Simulation summary

r2SCAN run on (100)-oriented Mo3Nb2Ta surface [Cmm2, orthorhombic], 9.6 Å film finished: surface energy γ = 3.2 J/m2
PBEsol run on (100)-oriented CoYGe2 surface [Cmcm, orthorhombic], 8.2 Å film finished: surface energy γ = 1.5 J/m2
r2SCAN run on (110)-oriented Al2CuPd2Y3Mg surface [Amm2, orthorhombic], 3.8 Å film finished: surface energy γ = 1.4 J/m2
r2SCAN run on (11-20)-oriented SnY2C surface [P6_3/mmc, hexagonal], 5.4 Å film finished: surface energy γ = 1.3 J/m2